Simulation summary

1. B2 ScCu: r²SCAN bulk modulus 96 GPa
2. PbGe3Se4 (Pm): r²SCAN bulk modulus 24 GPa
3. Mn₅B₃ (I4/mcm, #140): r²SCAN bulk modulus 194 GPa
4. carbonyl diazide (Pnma, #62): r2SCAN+rVV10 bulk modulus 12 GPa
5. Pd6Pt3Cu (P21/m): r²SCAN bulk modulus 203 GPa
6. K₃BaPt₈ (R3m, #160): r²SCAN bulk modulus 116 GPa
7. HfSn11O24 (Pmmm): r²SCAN bulk modulus 209 GPa
8. Pd₁₂Cu₆Ga (R-3, #148): r²SCAN bulk modulus 176 GPa
9. Li₂CaTiO₄ (I-42m, #121): r2SCAN+rVV10 bulk modulus 91 GPa
10. Zn₂NBr (Pna2₁, #33): r2SCAN+rVV10 bulk modulus 56 GPa
11. Ru₃Pt (Pm-3m, #221): r²SCAN bulk modulus 323 GPa
12. La3Pt4In4 (Immm): r²SCAN bulk modulus 99 GPa